Calculated properties

DLPNO-CCSD(T)/CBS//B3LYP-D4 plus ωB97M-V/SMD solvation gives the aqueous cleavage of the Al-O bond of Al(OH)2(H2O)-OSi(OH)3 (a cluster model of a silicate of Al) by HF with H3O⁺ (3 further explicit waters, etchant at 1 mol/L, its parts already together, a path on which the metal first binds the new group) (remark: this method missed its lab check; the change with temperature is unreliable; the metal has fewer neighbors than in many solids, so may react far more easily than its film; the metal may hold too few waters; ωB97M-V's barriers on metals are below measured ones; forms with a further bridge, which can be much lower, were left out) a log10 of the Eyring rate per bond in s⁻¹ (80 °C, 1 mol/L of preassociated etchant) of 1.0.